With HSE06 on r²SCAN+rVV10 geometries, we obtain for ZB Al0.67Sc0.33N containing 4.17% zinc and 4.17% silicon (cation basis) (fully relaxed, single Al28Sc16Si2Zn2N48 SQS) (remark: not checked against measurements) a highest filled level relative to the wurtzite phase's (aligned at the anions) of 0.29 eV and a lowest empty level relative to the wurtzite phase's (aligned at the anions) of -0.59 eV.